At the r²SCAN+rVV10 level, a free-standing (110) film of 6 cation layers cut from tetragonal (P42/nmc) HfO2 (indexed on a 3.6 × 3.6 × 5.2 Å cell, in-plane lattice relaxed, with areas as cut, bare, held to its symmetry) (remark: not checked against measurements; keeps its phase only while its symmetry is held) shows a mean effective coordination number CN_eff for cation plane 1 from the top surface and its counterpart from the bottom surface of 4.9, a mean effective coordination number CN_eff for cation plane 2 from the top surface and its counterpart from the bottom surface of 6.6 and a mean effective coordination number CN_eff for cation plane 3 from the top surface and its counterpart from the bottom surface of 7.0.